Computed values

formula & symmetry & system & method & result \\
\hline
AlSiO3 & P-31m & +1% (0001) biaxial strain & r²SCAN0 & computed smallest direct gap 8.254 eV \\
Al2Mg2Se5 & P-3m1 & +4.5% shear, axes [1-100] and [0001] & rev-vdW-DF2 & hole mass (harmonic mean over directions) 0.715 m_e; energy relative to the unstrained cell 1.430 meV/atom; shear stress 0.292 GPa \\
YCo2B2 & I4/mmm & on the lattice of YCo2P2 & r²SCAN-L & density of states within about 0.2 eV of the Fermi level 0.610 states/eV per atom \\
Ag2GeS3 & Cmc21 & -2.4% uniaxial strain parallel to [010] & HSE & longest distance from Ag to its first shell of neighbours 2.605 Å; mean transverse strain 0.893 % \\
AlTlPo2 & I4/mcm & ε_biax = +4.5% in the (001) plane, all other strains zero & r²SCAN & median energy of the optical transitions 3.268 eV; energy relative to the unstrained cell 18.55 meV/atom; mean in-plane stress, positive in tension 1.759 GPa \\
Ba2CuO2F2 & I4/mmm & - & SevenNet-l3i5 (machine-learned potential) & bulk modulus 76 GPa \\
Rh2MnSe4 & C2/m & - & SevenNet-l3i5 (machine-learned potential) & lowest optical phonon at the zone centre (negative if imaginary) 48.78 cm⁻¹ \\
Al5Cu & P-3m1 & - & r²SCAN & volume 15 Å³/atom \\